Simulation summary

Formula, Symmetry, Theory, Remark, Result
La2ZnSn2, C2/m, DFT (r2SCAN), "metallic, and in good metals electrons carry most of the heat", B/G 1.52; longitudinal sound velocity 3.90 km s⁻¹; S-wave velocity VS 2.31 km s⁻¹; average sound velocity 2.56 km s⁻¹; θD 249 K; minimum lattice thermal conductivity κ_min 0.51 W/m-K
Mg2CuAu3, Cmmm, DFT (r2SCAN), -, bare intraband plasma frequency ħω_p 7.75 eV; smallest principal Drude plasma energy ħω_p 7.56 eV; plasmonic figure of merit −ε′/ε″ at 633 nm 1.4; solar absorptance of an opaque sample 18 %; VLT (10 nm film) 27 %; bandwidth of hyperbolic dispersion 0.00 eV